DFT results

transition-state theory on r2SCAN on r2SCAN+rVV10 geometries gives one H2O molecule in non-crystalline La2Si2O7 (remark: not checked against measurements; a learned potential made the glass; may hold only below about 10^-4 Pa; for the intact gas, which may also react with the glass; uncertain by an order of magnitude or more; a real film may be far more permeable; in some cells what the saddle joins is unconfirmed, or the barrier is only a lower bound for its path, or a lower path may be missing) a 5-cell median of log₁₀ permeability at 25 °C in the dilute limit, with permeability in mol·m/(m²·s·Pa) of -33.7.

transition-state theory on r2SCAN+rVV10 gives one H2 molecule in non-crystalline Hf2Si2O5N2 (remark: not checked against measurements; a learned potential made the glass; uncertain by an order of magnitude or more; a real film may be far more permeable; in some cells what the saddle joins is unconfirmed, or the barrier is only a lower bound for its path) a 5-cell median of log₁₀ permeability at 25 °C in the dilute limit, with permeability in mol·m/(m²·s·Pa) of -32.4, a 5-cell median of log₁₀ permeability at 200 °C in the dilute limit, with permeability in mol·m/(m²·s·Pa) of -25.4, a 5-cell median of log₁₀ permeability at 400 °C in the dilute limit, with permeability in mol·m/(m²·s·Pa) of -21.9 and a 5-cell median of log₁₀ permeability at 900 °C in the dilute limit, with permeability in mol·m/(m²·s·Pa) of -18.3.

transition-state theory on r2SCAN+rVV10 predicts that one Kr atom in amorphous TiSi2O6 (at one cell's bottleneck, in a ring of 3 Ti, 4 Si and 7 O atoms, centred 2.19 Å from the nearest atom of the undisturbed glass, closest contact Kr to O 2.66 Å) (remark: not checked against measurements; a learned potential made the glass; uncertain by an order of magnitude or more; a real film may be far more permeable) has a decimal logarithm of the permeability P (mol m⁻¹ s⁻¹ Pa⁻¹) of that simulation cell in the dilute-gas limit at 25 °C of -49.1, a decimal logarithm of the permeability P (mol m⁻¹ s⁻¹ Pa⁻¹) of that simulation cell in the dilute-gas limit at 200 °C of -36.2, a decimal logarithm of the permeability P (mol m⁻¹ s⁻¹ Pa⁻¹) of that simulation cell in the dilute-gas limit at 400 °C of -29.6 and a decimal logarithm of the permeability P (mol m⁻¹ s⁻¹ Pa⁻¹) of that simulation cell in the dilute-gas limit at 900 °C of -23.0.

transition-state theory on r2SCAN on r2SCAN+rVV10 geometries predicts that one CO2 molecule in non-crystalline GeSe2 (remark: not checked against measurements; a learned potential made the glass; may hold only below about 10^5 Pa; uncertain by an order of magnitude or more; a real film may be far more permeable; in some cells counted from a lower form of the glass, or the top is approximate, as no saddle converged) has a 5-cell median of log₁₀ permeability at 25 °C in the dilute limit, with permeability in mol·m/(m²·s·Pa) of -28.6.

transition-state theory on r2SCAN+rVV10 gives one H2O molecule in non-crystalline As2Se3 (at one cell's bottleneck, centred 2.18 Å from the nearest atom of the undisturbed glass, closest contact H to Se 2.28 Å) (remark: not checked against measurements; a learned potential made the glass; may hold only below about 10^3 Pa; uncertain by an order of magnitude or more; a real film may be far more permeable) a decimal logarithm of the permeability P (mol m⁻¹ s⁻¹ Pa⁻¹) of that simulation cell in the dilute-gas limit at 25 °C of -15.4.

transition-state theory on r2SCAN+rVV10 predicts that one HCl molecule in amorphous SiO2 of ordinary density, built by bond switching (at one cell's bottleneck, centred 2.49 Å from the nearest atom of the undisturbed glass, closest contact H to O 2.55 Å) (remark: not checked against measurements; the glass is a bond-switching model; may hold only below about 10^5 Pa; the gas only turns or shifts at the saddle; the top is approximate, as no saddle converged; uncertain by an order of magnitude or more; a real film may be far more permeable) has a decimal logarithm of the permeability P (mol m⁻¹ s⁻¹ Pa⁻¹) of that simulation cell in the dilute-gas limit at 25 °C of -22.8.